TaTi3C2N2 (space group P3m1, No. 156) by rev-vdW-DF2 (remark: doubtful: it includes the strain energy of another functional's geometry) -> E_form -1.01 eV/atom
SrCaMgGa intermetallic (space group F-43m, No. 216) by GGA-PBEsol -> C44 28.87 GPa, Drude plasma energy ħω_p averaged over directions 4.256 eV, product of resistivity and electron mean free path, averaged over directions 15.33 10⁻¹⁶ Ω m², ν (Hill average) 0.241, longitudinal wave speed cL in a polycrystal 4.107 km s⁻¹, aggregate shear-wave velocity VS 2.399 km s⁻¹
TlCu2Bi (space group Pmmn) by r²SCAN -> E_form 0.17 eV/atom
barium palladium selenide (Ba2PdSe) (space group R-3m, No. 166) by GGA-PBEsol -> θD from elastic constants 182.9 K
aluminum platinum sulfide (AlPtS2) (space group R-3m, No. 166) by GGA-PBEsol -> volume 17.4 A^3/atom
Zr3RhSi3Ge2 (space group P-62m, No. 189) by PET-MAD-S 1.6 (machine-learned potential) -> E_form -0.58 eV/atom
Al2PSb (space group R3m), at 1 GPa by r²SCAN -> unit-cell parameter a 4.097 angstrom, c lattice constant 40.34 angstrom, mass per unit volume 3.513 g cm⁻³, avg. NN distance rNN 2.457 angstrom, minimum first-shell distance around P 2.361 angstrom, longest P–X distance (X = first-shell neighbor) 2.462 angstrom
tin platinum sulfide (Sn2PtS6) (space group P-3m1, No. 164) by r2SCAN+rVV10 -> conduction-band effective mass 0.45 mₑ
MoVTe4 (space group P-6m2), -3% uniaxial strain along [1-100] by HSE -> magnetization M 0.17 μB per atom
Al2NP (space group P-4m2, No. 115), uniaxially strained by -2.4% along [100], zero transverse strain by GGA-PBEsol (remark: doubtful) -> electron-phonon resistivity at 300 K 46.4 micro-ohm cm
copper zirconium phosphide (CuZrP2) (space group P4/nmm, No. 129) by HSE (remark: doubtful: it includes the strain energy of another functional's geometry) -> E_form -0.88 eV/atom
BaLuAgSe3 (space group Cmcm) by r²SCAN -> mh* (harmonic average over directions) 0.451 mₑ
InTiPt6 intermetallic (space group P4/mmm, No. 123) by DFT-LDA -> mean density of states in a window of roughly ±0.2 eV centred on EF 0.514 states/eV per atom
ordered NbW0.5Mo0.5 (space group Fm-3m, No. 225) by r²SCAN -> unit-cell parameter a 6.447 angstrom, mass per unit volume 11.54 g cm⁻³, avg. NN distance rNN 2.792 angstrom
In2Ga3AsBi4 (space group R3m, No. 160) by vdW-DF-cx (remark: doubtful: it includes the strain energy of another functional's geometry) -> E_form 0.09 eV/atom
Al4NP2As (space group R3m, No. 160), under an applied pressure of 6 GPa by GGA-PBEsol -> volume 17.3 A^3/atom